First-principles data

## AuMnSn2 (space group P-3m1)
r2SCAN meta-GGA results
5p-projected electron count per Sn site in the occupied bands: 2.8
occupied Sn 5p band center relative to the Fermi level: -3.15 eV

## C15H10O2 (space group P-1)
r²SCAN+rVV10 results
2p-projected electron count per C site in the occupied bands: 2.8
occupied C 2p band center relative to the valence band maximum: -5.26 eV
1s-projected electron count per H site in the occupied bands: 0.7
occupied H 1s band center relative to the valence band maximum: -6.22 eV
2p-projected electron count per O site in the occupied bands: 4.5
occupied O 2p band center relative to the valence band maximum: -4.84 eV

## Ba2STe (space group P63/mmc)
r²SCAN+rVV10 results
5p-projected electron count per Ba site in the occupied bands: 6.0
occupied Ba 5p band center relative to the valence band maximum: -12.57 eV
5s-projected electron count per Te site in the occupied bands: 1.9
occupied Te 5s band center relative to the valence band maximum: -9.22 eV
5p-projected electron count per Te site in the occupied bands: 5.4
occupied Te 5p band center relative to the valence band maximum: -0.90 eV

## PuCBr (space group C2/m)
r²SCAN+rVV10 results
6d-projected electron count per Pu site in the occupied bands: 2.1
5f-projected electron count per Pu site in the occupied bands: 5.2
occupied Pu 5f band center relative to the Fermi level: -1.38 eV
2p-projected electron count per C site in the occupied bands: 2.9
4p-projected electron count per Br site in the occupied bands: 5.1
occupied Br 4p band center relative to the Fermi level: -4.08 eV

## AlGe4Ru5 (space group P4/mmm)
r2SCAN meta-GGA results
4d-projected electron count per Ru site in the occupied bands: 7.6
occupied Ru 4d band center relative to the Fermi level: -2.67 eV
3p-projected electron count per Al site in the occupied bands: 2.0
occupied Al 3p band center relative to the Fermi level: -4.17 eV
4s-projected electron count per Ge site in the occupied bands: 1.3
occupied Ge 4s band center relative to the Fermi level: -9.88 eV

## Zr2VZnN (space group P4/mmm)
r2SCAN meta-GGA results
2p-projected electron count per N site in the occupied bands: 4.1
occupied N 2p band center relative to the Fermi level: -5.35 eV

## Cs3RbK4Cl8 (space group R-3m)
r²SCAN+rVV10 results
3p-projected electron count per Cl site in the occupied bands: 5.8
occupied Cl 3p band center relative to the valence band maximum: -0.38 eV

## AuNTaV2 (space group P4/mmm)
r2SCAN meta-GGA results
2p-projected electron count per N site in the occupied bands: 4.2
occupied N 2p band center relative to the Fermi level: -6.30 eV

## RhF3 (space group Pnma)
r2SCAN meta-GGA results
4d-projected electron count per Rh site in the occupied bands: 7.0
occupied Rh 4d band center relative to the valence band maximum: -2.31 eV
2p-projected electron count per F site in the occupied bands: 5.5
occupied F 2p band center relative to the valence band maximum: -5.06 eV

## Na6ZnF8 (space group Fm-3m)
r2SCAN meta-GGA results
3d-projected electron count per Zn site in the occupied bands: 10
occupied Zn 3d band center relative to the valence band maximum: -2.69 eV
2p-projected electron count per F site in the occupied bands: 5.8
occupied F 2p band center relative to the valence band maximum: -1.83 eV

## As2FeSc6 (space group P-62m)
r2SCAN meta-GGA results
4p-projected electron count per As site in the occupied bands: 4.1
occupied As 4p band center relative to the Fermi level: -3.54 eV

## BaIn2O7Pr2 (space group P42/mnm)
r2SCAN meta-GGA results
5p-projected electron count per In site in the occupied bands: 0.7
occupied In 5p band center relative to the valence band maximum: -2.93 eV
2p-projected electron count per O site in the occupied bands: 5.0
occupied O 2p band center relative to the valence band maximum: -1.63 eV

## C6H12Ga4O18P6 (space group P-1)
r²SCAN+rVV10 results
4s-projected electron count per Ga site in the occupied bands: 0.5
occupied Ga 4s band center relative to the valence band maximum: -7.49 eV
4p-projected electron count per Ga site in the occupied bands: 0.8
occupied Ga 4p band center relative to the valence band maximum: -4.83 eV
1s-projected electron count per H site in the occupied bands: 0.7
occupied H 1s band center relative to the valence band maximum: -4.36 eV

## Al3Cu2Hf3Pd (space group P-62m)
r2SCAN meta-GGA results
3p-projected electron count per Al site in the occupied bands: 2.5
occupied Al 3p band center relative to the Fermi level: -3.07 eV

## Se2SnV (space group P-6m2)
r2SCAN meta-GGA results
5s-projected electron count per Sn site in the occupied bands: 1.7
occupied Sn 5s band center relative to the Fermi level: -6.57 eV
5p-projected electron count per Sn site in the occupied bands: 2.1
3d-projected electron count per V site in the occupied bands: 3.9
occupied V 3d band center relative to the Fermi level: -2.11 eV
4p-projected electron count per Se site in the occupied bands: 4.5

## ScPd2AuZn2 (space group P-3m1)
r2SCAN meta-GGA results
3d-projected electron count per Sc site in the occupied bands: 1.9
occupied Sc 3d band center relative to the Fermi level: -2.92 eV
4d-projected electron count per Pd site in the occupied bands: 9.4
occupied Pd 4d band center relative to the Fermi level: -3.34 eV
5d-projected electron count per Au site in the occupied bands: 9.7
occupied Au 5d band center relative to the Fermi level: -5.25 eV